Calculated properties

In2BNP2 [Cm]
functional: DFT (PBEsol)
volume per atom: 17 Å3/atom